First-principles data

Sc on Hf's site next to Ti on Hf's site in HfO2 (Pca21) was studied in r²SCAN, where its metastable ε(-4/-5) − Ev equals 5.10 eV.